According to PBE, LaIrS3 [#62] has a computed direct gap Eg^dir of 0.80 eV. According to HSEsol, Rb2CuP3S9 [P1] has a computed direct gap Eg^dir of 3.43 eV, a density ρ of 2.47 g/cm^3 and a formation energy with respect to competing phases of 32 meV/atom. At the HSEsol level, Cs2AgSbBr6 double perovskite [Fm-3m] shows a computed direct gap Eg^dir of 2.61 eV, a computed E_gap with SO coupling of 1.36 eV, a density ρ of 4.74 g/cm^3 and a formation energy with respect to competing phases of 3 meV/atom. Experimentally, it has a band gap of 1.64 eV (double perovskite, indirect). According to r2SCANh, Mg6Al2O9 [P-31m] has a computed direct gap Eg^dir of 6.77 eV, a density ρ of 3.67 g/cm^3 and a formation energy with respect to competing phases of 76 meV/atom. At the r2SCAN+U level, Mn2V3O8 [C2/m] shows a computed direct gap Eg^dir of 1.00 eV. At the r2SCAN+U level, RbMnFeF6 [#216] shows a computed direct gap Eg^dir of 2.33 eV. According to HSE06, CsGeBr3 [Ama2] has a computed direct gap Eg^dir of 4.27 eV. At the r2SCAN+U level, MnTaO3F [#9] shows a computed direct gap Eg^dir of 2.82 eV. According to HSE06, NaYCu2O4 [#123] has a computed direct gap Eg^dir of 3.25 eV. At the r2SCANh level, BeScAlS4 [P21/c] shows a computed direct gap Eg^dir of 2.41 eV, a density ρ of 2.50 g/cm^3 and a formation energy with respect to competing phases of 26 meV/atom. At the HSE06 level, Li2HgGeSe4 [Pmn21] shows a computed direct gap Eg^dir of 2.05 eV. Measurements on Li2HgGeSe4 (Pmn21) find a band gap of 2.27 eV (orthorhombic). According to r2SCAN+rVV10, CsOsTeO6 [#74] has a computed direct gap Eg^dir of 0.73 eV.